Simulation summary

PBEsol on HSE06 geometries gives a vacancy–titanium defect pair (V$_{O}$–Ti$_{Hf}$) in hafnium(IV) silicate in I4$_1$/amd, tetragonal (charge +1, spin 1/2, about Cs symmetry, nucleus: Ti with 7 O at 2.02 to 2.50 Å, part of the defect and with the most spin) (remark: transition-metal guests' couplings missed their lab check; much of the isotropic part may be the PAW potential's error; the orbital term is left out, and may be large) an isotropic part of the ⁴⁷Ti hyperfine tensor of 34.8 MHz.
r²SCAN on HSE06 geometries gives Ru on Ti's site in rutile TiO2 in P42/mnm (charge +2, spin 1, about C2 symmetry, nucleus: Ti with 6 O at 1.89 to 2.13 Å, 3.66 Å from the atom with the most spin, mean of 2 alike) (remark: hardly checked against measurements for such a metal; in a test radical the isotropic part was over 25% off the all-electron value) an isotropic part of the ⁴⁷Ti hyperfine tensor of -1.53 MHz and a dipolar hyperfine constant T for ⁴⁷Ti (A∥ = a$_{iso}$ + 2T) of -0.26 MHz.
DD-PBE0 on HSE06 geometries gives an oxygen–titanium defect pair (O$_{i}$–Ti$_{Hf}$) in monoclinic hafnium(IV) oxide (charge -1, spin 1/2, about C1 symmetry, nucleus: Ti with 7 O at 1.86 to 2.52 Å, part of the defect, 3.61 Å from the atom with the most spin) (remark: transition-metal guests' couplings missed their lab check; this charge is never the stable one) an isotropic part of the ⁴⁷Ti hyperfine tensor of -0.12 MHz and a dipolar hyperfine constant T for ⁴⁷Ti (A∥ = a$_{iso}$ + 2T) of -0.07 MHz.